Calculations on an In atom (bonded to 6 O; 3.95 Å from the defect) at interstitial H (charge -1; as a hydroxyl; nearest metals Zn at 2.6 Å, Zn at 2.6 Å, In at 2.6 Å, In at 2.8 Å and In at 2.8 Å) in In-Ga-Zn oxide (amorphous, 2:1:3 metal atomic ratio) with HSE06 on r²SCAN geometries (remark: such values missed their lab check, which had only other elements; a learned potential made the glass; it may ionize in a larger cell; metals trap two of the electrons, and in HSE06 such forms are almost never as stable as charge +1; includes a lasting rearrangement of the glass) yield a quadrupole coupling C_Q of ¹¹⁵In of 201 MHz.

Calculations on an In atom (bonded to 5 O at 2.07 to 2.19 Å) in In-Ga-Zn oxide (amorphous, 1:1:2 metal atomic ratio) (non-defective cell, melt-quench realization 8) with HSE06 on r²SCAN geometries (remark: such values missed their lab check, which had only other elements; a learned potential made the glass) yield a quadrupole coupling C_Q of ¹¹⁵In of -184 MHz.

With HSE06 on r²SCAN geometries, we obtain for an In atom (bonded to 5 O; to 6 O without the defect; 2.56 Å from the defect) at an O vacancy (charge +2; the missing O was bonded to 2 In and 1 Zn; nearest metals Zn at 2.2 Å, In at 2.6 Å, In at 2.6 Å, Zn at 2.9 Å and In at 3.1 Å) in In-Ga-Zn oxide (amorphous, 3:1:2 metal atomic ratio) (remark: such values missed their lab check, which had only other elements; a learned potential made the glass) a quadrupole coupling C_Q of ¹¹⁵In of -262 MHz.

Calculations on an In atom (with a share of the trapped electrons; neighbours O at 2.12 and 2.16 Å; H at 1.82 Å; nearest metal In at 2.86 Å; 1.44 Å from the defect) at an O vacancy holding one H (charge -1; as H on metal; the missing O was bonded to 3 In; nearest metals In at 1.4 Å, In at 2.2 Å, In at 2.6 Å, In at 3.6 Å and Ga at 3.8 Å) in In-Ga-Zn oxide (amorphous, 4:1:1 metal atomic ratio) with LAK on r²SCAN geometries (remark: such values missed their lab check, which had only other elements; a learned potential made the glass; metals trap two of the electrons, and in HSE06 such forms are almost never as stable as charge +1; includes a lasting rearrangement of the glass) yield a quadrupole coupling C_Q of ¹¹⁵In of -318 MHz and a field-gradient asymmetry η of 0.66.

With r2SCAN, we obtain for an In atom (bonded to 5 O at 2.02 to 2.27 Å) in In-Ga-O in the amorphous phase (In:Ga at. ratio 3:1) (non-defective cell, melt-quench realization 5) (remark: such values missed their lab check, which had only other elements; a learned potential made the glass) a quadrupole coupling C_Q of ¹¹⁵In of -147 MHz and a field-gradient asymmetry η of 0.11.

Calculations on an In atom (neighbours O at 2.04, 2.04, 2.06 and 2.06 Å; nearest metal Ga at 3.16 Å; 2.24 Å from the defect) at an O vacancy (charge +2; the missing O was bonded to 2 In and 2 Zn; nearest metals Zn at 2.2 Å, In at 2.2 Å, Zn at 2.6 Å, In at 2.6 Å and Ga at 3.3 Å) in In-Ga-Zn oxide (amorphous, 5:1:6 metal atomic ratio) with LAK on r²SCAN geometries (remark: such values missed their lab check, which had only other elements; a learned potential made the glass) yield a quadrupole coupling C_Q of ¹¹⁵In of -73 MHz and a field-gradient asymmetry η of 0.28.

With r2SCAN, we obtain for an In atom (bonded to 6 O; 3.59 Å from the defect) at an O vacancy holding two H (charge 0; as two H on metals; the missing O was bonded to 2 Ga; nearest metals Ga at 1.7 Å, Ga at 1.9 Å, Ga at 2.6 Å, In at 3.4 Å and In at 3.5 Å) in In-Ga-O in the amorphous phase (In:Ga at. ratio 1:2) (remark: such values missed their lab check, which had only other elements; a learned potential made the glass; includes a lasting rearrangement of the glass) a quadrupole coupling C_Q of ¹¹⁵In of 170 MHz and a field-gradient asymmetry η of 0.30.

With HSE06 on r²SCAN geometries, we obtain for an In atom (bonded to 6 O at 2.16 to 2.31 Å) in In-Zn-O in the amorphous phase (In:Zn at. ratio 1:3) (non-defective cell, melt-quench realization 6) (remark: such values missed their lab check, which had only other elements; a learned potential made the glass) a quadrupole coupling C_Q of ¹¹⁵In of 82 MHz.

With HSE06 on r²SCAN geometries, we obtain for an In atom (bonded to 5 O; 3.36 Å from the defect) at interstitial H (charge +1; as a hydroxyl; nearest metals Ga at 2.4 Å, Ga at 2.5 Å, Ga at 2.5 Å, Zn at 2.6 Å and In at 3.1 Å) in amorphous In-Ga-Zn oxide (In:Ga:Zn = 1:3:2) (remark: such values missed their lab check, which had only other elements; a learned potential made the glass) a quadrupole coupling C_Q of ¹¹⁵In of 306 MHz.

Calculations on an In atom (neighbours O at 2.06, 2.10 and 2.10 Å; H at 1.68 Å; nearest metal Ga at 3.39 Å; 1.68 Å from the defect) at interstitial H (charge -1; as H on metal; nearest metals In at 1.7 Å, Ga at 2.7 Å, In at 2.8 Å, Ga at 2.8 Å and Ga at 3.4 Å) in In-Ga-O in the amorphous phase (In:Ga at. ratio 1:1) with r2SCAN (remark: such values missed their lab check, which had only other elements; a learned potential made the glass; usually not the lowest form at this charge) yield a quadrupole coupling C_Q of ¹¹⁵In of -448 MHz and a field-gradient asymmetry η of 0.18.

Calculations on an In atom (bonded to 6 O; 3.85 Å from the defect) at interstitial H (charge -1; as H on metal; nearest metals In at 1.8 Å, In at 1.9 Å, In at 2.9 Å, In at 3.0 Å and Ga at 3.7 Å) in In-Ga-O in the amorphous phase (In:Ga at. ratio 2:1) with LAK on r²SCAN geometries (remark: such values missed their lab check, which had only other elements; a learned potential made the glass; usually not the lowest form at this charge) yield a quadrupole coupling C_Q of ¹¹⁵In of 188 MHz.

Calculations on an In atom (bonded to 5 O; to 6 O without the defect; 2.88 Å from the defect) at an O vacancy holding two H (charge 0; as two H on metals; the missing O was bonded to 2 In and 2 Ga; nearest metals Ga at 1.6 Å, Ga at 1.9 Å, In at 2.9 Å, In at 3.4 Å and In at 3.5 Å) in amorphous In-Ga-Zn oxide (In:Ga:Zn = 3:2:1) with r2SCAN (remark: such values missed their lab check, which had only other elements; a learned potential made the glass; includes a lasting rearrangement of the glass) yield a quadrupole coupling C_Q of ¹¹⁵In of -189 MHz and a field-gradient asymmetry η of 0.47.

Calculations on an In atom (bonded to 5 O; to 4 O without the defect; 2.84 Å from the defect) at interstitial H (charge -1; as a hydroxyl; nearest metals In at 2.6 Å, In at 2.7 Å, In at 2.8 Å, In at 2.8 Å and In at 2.9 Å) in In2O3 with an amorphous structure with LAK on r²SCAN geometries (remark: such values missed their lab check, which had only other elements; a learned potential made the glass; metals trap two of the electrons, and in HSE06 such forms are almost never as stable as charge +1; includes a lasting rearrangement of the glass) yield a quadrupole coupling C_Q of ¹¹⁵In of -169 MHz.

Calculations on an In atom (bonded to 6 O; 3.78 Å from the defect) at interstitial H (charge -1; as a hydroxyl; nearest metals In at 2.6 Å, In at 2.8 Å, In at 2.8 Å, In at 2.8 Å and In at 3.2 Å) in In-Zn-O in the amorphous phase (In:Zn at. ratio 2:1) with r2SCAN (remark: such values missed their lab check, which had only other elements; a learned potential made the glass; it may ionize in a larger cell; metals trap two of the electrons, and in HSE06 such forms are almost never as stable as charge +1; includes a lasting rearrangement of the glass) yield a quadrupole coupling C_Q of ¹¹⁵In of 153 MHz and a field-gradient asymmetry η of 0.25.

With HSE06 on r²SCAN geometries, we obtain for an In atom (bonded to 6 O; 3.28 Å from the defect) at an O vacancy with one H 3.9 Å away (charge -1; as H on metal; the missing O was bonded to 1 In, 2 Ga and 1 Zn; the metals nearest to the vacant site are Ga at 1.8 Å, In at 2.0 Å, In at 2.2 Å, Zn at 2.5 Å and In at 3.2 Å) in In-Ga-Zn oxide (amorphous, 1:2:1 metal atomic ratio) (remark: such values missed their lab check, which had only other elements; a learned potential made the glass; the structure isn't a minimum in HSE06; metals trap two of the electrons, and in HSE06 such forms are almost never as stable as charge +1) a quadrupole coupling C_Q of ¹¹⁵In of -290 MHz.

With HSE06 on r²SCAN geometries, we obtain for an In atom (bonded to 6 O; 3.01 Å from the defect) at interstitial H (charge -1; as a hydroxyl; nearest metals Ga at 2.4 Å, In at 2.6 Å, Ga at 2.7 Å, Ga at 2.9 Å and Ga at 2.9 Å) in In-Ga-O in the amorphous phase (In:Ga at. ratio 1:5) (remark: such values missed their lab check, which had only other elements; a learned potential made the glass; metals trap two of the electrons, and in HSE06 such forms are almost never as stable as charge +1; the sign means little, as η is near 1) a quadrupole coupling C_Q of ¹¹⁵In of 164 MHz.

Calculations on an In atom (bonded to 5 O; 3.70 Å from the defect) at an O vacancy (charge +2; the missing O was bonded to 3 In; nearest metals In at 2.3 Å, In at 2.4 Å, In at 2.4 Å, In at 3.2 Å and In at 3.5 Å) in In-Zn-O in the amorphous phase (In:Zn at. ratio 5:1) with HSE06 on r²SCAN geometries (remark: such values missed their lab check, which had only other elements; a learned potential made the glass) yield a quadrupole coupling C_Q of ¹¹⁵In of 217 MHz.

Calculations on an In atom (bonded to 5 O; 2.78 Å from the defect) at interstitial H (charge -1; as a hydroxyl; nearest metals Zn at 2.2 Å, Zn at 2.5 Å, Zn at 2.6 Å, In at 2.8 Å and In at 2.9 Å) in In-Zn-O in the amorphous phase (In:Zn at. ratio 1:2) with HSE06 on r²SCAN geometries (remark: such values missed their lab check, which had only other elements; a learned potential made the glass; it may ionize in a larger cell; metals trap two of the electrons, and in HSE06 such forms are almost never as stable as charge +1) yield a quadrupole coupling C_Q of ¹¹⁵In of 258 MHz.

Calculations on an In atom (with a share of the trapped electrons; neighbours O at 2.07, 2.27, 2.30 and 2.46 Å; nearest metal Zn at 2.55 Å; 1.92 Å from the defect) at an O vacancy holding one H (charge -1; as H on metal; the missing O was bonded to 2 In and 2 Zn; nearest metals Zn at 1.7 Å, In at 1.9 Å, Zn at 2.2 Å, In at 2.4 Å and Zn at 3.3 Å) in In-Ga-Zn oxide (amorphous, 3:1:1 metal atomic ratio) with LAK on r²SCAN geometries (remark: such values missed their lab check, which had only other elements; a learned potential made the glass; it may ionize in a larger cell; metals trap two of the electrons, and in HSE06 such forms are almost never as stable as charge +1) yield a quadrupole coupling C_Q of ¹¹⁵In of -465 MHz and a field-gradient asymmetry η of 0.43.

With LAK on r²SCAN geometries, we obtain for an In atom (with a share of the trapped electrons; neighbours O at 2.07, 2.12, 2.17, 2.22 and 2.46 Å; nearest metal In at 2.82 Å; 2.6 Å from the defect) at an O vacancy (charge 0; the missing O was bonded to 2 In, 1 Ga and 1 Zn; nearest metals Ga at 2.2 Å, Zn at 2.2 Å, In at 2.3 Å, In at 2.6 Å and In at 3.0 Å) in In-Ga-Zn oxide (amorphous, 2:1:1 metal atomic ratio) (remark: such values missed their lab check, which had only other elements; a learned potential made the glass; includes a lasting rearrangement of the glass) a quadrupole coupling C_Q of ¹¹⁵In of 274 MHz and a field-gradient asymmetry η of 0.83.

With r2SCAN, we obtain for an In atom (bonded to 5 O at 2.06 to 2.17 Å) in In-Zn-O in the amorphous phase (In:Zn at. ratio 1:1) (non-defective cell, melt-quench realization 5) (remark: such values missed their lab check, which had only other elements; a learned potential made the glass) a quadrupole coupling C_Q of ¹¹⁵In of -71 MHz and a field-gradient asymmetry η of 0.50.

With r2SCAN, we obtain for an In atom (bonded to 4 O; 3.19 Å from the defect) at interstitial H (charge -1; as H on metal; nearest metals In at 1.8 Å, Zn at 2.7 Å, In at 2.8 Å, Zn at 2.9 Å and Zn at 2.9 Å) in In-Zn-O in the amorphous phase (In:Zn at. ratio 1:5) (remark: such values missed their lab check, which had only other elements; a learned potential made the glass; usually not the lowest form at this charge; includes a lasting rearrangement of the glass) a quadrupole coupling C_Q of ¹¹⁵In of -168 MHz and a field-gradient asymmetry η of 0.88.

Calculations on an In atom (bonded to 5 O at 2.05 to 2.24 Å) in In-Ga-Zn oxide (amorphous, 2:3:1 metal atomic ratio) (non-defective cell, melt-quench realization 4) with r2SCAN (remark: such values missed their lab check, which had only other elements; a learned potential made the glass) yield a quadrupole coupling C_Q of ¹¹⁵In of 135 MHz and a field-gradient asymmetry η of 0.70.

Calculations on an In atom (neighbours O at 2.00, 2.06, 2.07 and 2.14 Å; nearest metal Zn at 3.34 Å; 2.29 Å from the defect) at an O vacancy (charge +2; the missing O was bonded to 1 In, 1 Ga and 1 Zn; nearest metals Zn at 1.8 Å, In at 2.3 Å, Ga at 2.5 Å, Ga at 3.5 Å and In at 4.0 Å) in amorphous InGaZnO4 of low density (5.24 g/cm³) with LAK on r²SCAN geometries (remark: such values missed their lab check, which had only other elements; a learned potential made the glass; includes a lasting rearrangement of the glass; the sign means little, as η is near 1) yield a quadrupole coupling C_Q of ¹¹⁵In of -259 MHz and a field-gradient asymmetry η of 0.95.

Calculations on an In atom (bonded to 4 O; to 5 O without the defect; 3.82 Å from the defect) at an O vacancy with one H 2.9 Å away (charge -1; as H on metal; the missing O was bonded to 1 Ga and 2 Zn; the metals nearest to the vacant site are Ga at 1.5 Å, Zn at 1.7 Å, Zn at 1.8 Å, Zn at 2.7 Å and Ga at 3.3 Å) in In-Ga-Zn oxide (amorphous, 1:3:6 metal atomic ratio) with r2SCAN (remark: such values missed their lab check, which had only other elements; a learned potential made the glass; metals trap two of the electrons, and in HSE06 such forms are almost never as stable as charge +1) yield a quadrupole coupling C_Q of ¹¹⁵In of -282 MHz and a field-gradient asymmetry η of 0.74.

Calculations on an In atom (bonded to 5 O; to 6 O without the defect; 3.82 Å from the defect) at an O vacancy holding two H (charge +2; as one H on metal and a hydroxyl; the missing O was bonded to 3 In and 1 Zn; nearest metals Zn at 1.9 Å, In at 2.1 Å, In at 2.2 Å, Ga at 3.7 Å and In at 3.8 Å) in In-Ga-Zn oxide (amorphous, 2:1:2 metal atomic ratio) with LAK on r²SCAN geometries (remark: such values missed their lab check, which had only other elements; a learned potential made the glass; the sign means little, as η is near 1) yield a quadrupole coupling C_Q of ¹¹⁵In of -333 MHz.

With r2SCAN, we obtain for an In atom (bonded to 5 O at 2.06 to 2.20 Å) in amorphous In-Ga-Zn oxide (In:Ga:Zn = 5:1:3) (defect-free, quenched sample 5) (remark: such values missed their lab check, which had only other elements; a learned potential made the glass) a quadrupole coupling C_Q of ¹¹⁵In of 300 MHz and a field-gradient asymmetry η of 0.74.